According to HSE06, Rh₂TaMg (space group I4/mmm) has a density of states within about 0.2 eV of the Fermi level of 0.264 states/eV per atom and a mean Fermi velocity of 7.150 10⁵ m/s.

According to PBEsol, the (11-20) surface of Ru2CoNi (space group R-3m) (5.2 Å film) has a density of states within about 0.2 eV of the Fermi level of 1.597 states/eV per atom, a spin polarisation near the Fermi level of 0.82 % and a largest spin moment on one atom of 1.585 μB.

At the r2SCAN+SOC level, the (100) surface of YIr2GaSi (space group P4/nmm) (4.1 Å film) (remark: doubtful) shows a density of states within about 0.2 eV of the Fermi level of 0.378 states/eV per atom.

According to HSE06, the (110) surface plane of RuHf₂ (space group P4/mmm) (4.5 Å slab) has a density of states within about 0.2 eV of the Fermi level of 0.739 states/eV per atom.